Calculated properties

compound & space group & case & method & result & observed \\
\hline
Mo3Rh & P-6m2 & - & DFT (LDA) & average DOS within approximately ±0.2 eV of the Fermi level 0.991 states/eV per atom; Fermi velocity averaged over the Fermi surface 3.989 10⁵ m/s & - \\
Pd & Fm-3m & -3% biaxial strain in the (001) plane & DFT-PBE & average DOS within approximately ±0.2 eV of the Fermi level 2.110 states/eV per atom; Fermi velocity averaged over the Fermi surface 2.912 10⁵ m/s; intraband plasma frequency ω$_p$ (isotropic average) 7.238 eV; Drude plasma frequency for light polarized in the basal plane 7.341 eV; intraband plasma energy for polarisation parallel to the c axis 7.027 eV; directionally averaged resistivity–mean free path product 4.176 10⁻¹⁶ Ω m² & unstrained Pd (Fm-3m): plasma energy 6.5 eV (crystalline, Drude range up to 0.16 eV, damping 0.16 eV, optical), plasma energy 5.67 eV (from infrared Drude fit, optical) \\
γ-TiCu & P4/nmm, #129 & +1% biaxial strain in the (001) plane & DFT (LDA) & average DOS within approximately ±0.2 eV of the Fermi level 0.611 states/eV per atom; Fermi velocity averaged over the Fermi surface 3.856 10⁵ m/s & - \\
rock-salt HfC & Fm-3m & at 4 GPa & PBE+SOC & average DOS within approximately ±0.2 eV of the Fermi level 0.135 states/eV per atom & - \\